{"formula": "InAgMg2Se4", "sg": "I-42m", "xc": "N12", "elastic tensor component C33 [GPa]": 57.03, "elastic tensor component C44 [GPa]": 22.23, "Voigt-Reuss-Hill Poisson ratio ν_VRH": 0.352, "polycrystalline longitudinal elastic wave velocity v_l [km/s]": 3.864, "aggregate shear-wave velocity V_S [km/s]": 1.845, "Θ_D (elastic) [K]": 206.8}
{"formula": "RuNaRb2F6 (110)", "sg": "Fm-3m", "case": "9.0 Å thick film", "xc": "r2SCAN+D3(BJ)", "remark": "doubtful: the reference from which the result counts may be unsound", "surface formation energy [J m⁻²]": 0.5}
{"formula": "TaKN2", "sg": "I-42d", "case": "neutral vacancy on the K sublattice, simulation box of 32 atoms", "xc": "r²SCAN", "remark": "doubtful: the moment doesn't fit the electron count, so bands are partly filled on this k-mesh", "net spin magnetisation per cell [μ_B]": 0.852, "maximum site-projected spin moment [μ_B]": 0.060}
{"formula": "PdTa2", "sg": "Fmmm", "case": "neutral vacancy on the Ta sublattice, 27-atom simulation cell, Ta-rich chemical potentials", "xc": "MACE-MPA-0 (machine-learned potential)", "E_form [eV]": 2.6}